First-principles data

Q: What does HSE06 hybrid DFT give for Sr3PN (Cm, no. 8) (remark: doubtful: the cell and its end members may not have kept one structure)?
A: The mixing enthalpy with respect to C2/m Sr3N2 and C2/m Sr3P2 is 96.30 meV per atom.